Simulation summary

BeCdSnO<sub>4</sub> (P-42c, no. 112) by HSE06 hybrid DFT → D<sub>calc</sub> 5.332 g cm⁻³, mean NN distance 1.762 Å, lattice constant a 4.993 Å, cell parameter along the c axis 7.600 Å
hexagonal InGaO3 (P63/mmc), +2.25% shear strain between [11-20] and [0001] by HLE17 → calculated band gap 2.4 eV; vs lab value: unstrained InGaO3 (β-Ga2O3 type, C2/m): band gap 3.3 eV (approximate)
Ag<sub>2</sub>InSbSe<sub>4</sub> (I-4m2, no. 119), under biaxial strain of +0.5% in the (001) plane by DFT (PBEsol) → calculated band gap 0.0 eV
Sr6Al2O (Fm-3m) by TM → cell volume per atom 32 Å³/atom